formula & symmetry & system & method & result \\
\hline
BaHBrCl & Pm & at 1 GPa & r2SCAN+SOC & average volume per atom 26.3 Å³ per atom \\
cubic Sr$_{6}$ZrO$_{8}$ & #225 & - & DD-RSH-CAM & computed band-gap energy 6.71 eV \\